TiPt (R-3m) | RPA@r2SCAN | energy relative to the Pmma phase 396.6 meV atom⁻¹
LaZrNO2 (Imma) | DFT (r2SCAN) | energy relative to the Pmma phase -85.34 meV atom⁻¹
rock-salt GeSe (Fm-3m) | hybrid DFT (HSE06) (remark: doubtful: it includes the strain energy of another functional's geometry) | energy relative to the Pmma phase 68.59 meV atom⁻¹
MoCu (Pm-3m) | HISS (remark: doubtful: it includes the strain energy of another functional's geometry) | energy relative to the Pmma phase 329.2 meV atom⁻¹